We ran r²SCAN+D4 on Br2 Cl1 P1 in P-1 and found that its ΔHf is -0.55 eV atom⁻¹. We ran r²SCAN+rVV10 on Ac1 Bi1 O3 in P4/nmm and found that its rigidity modulus is 35 GPa and its elastic modulus is 90 GPa. We ran r²SCAN+U on Fe1 O4 Ta1 in C2/m and found that its cell volume per atom is 12.8 Å3/atom. When Rh1 Te4 Y3 in I-42d is calculated with r²SCAN+rVV10, the theoretical band-gap energy is 0.57 eV.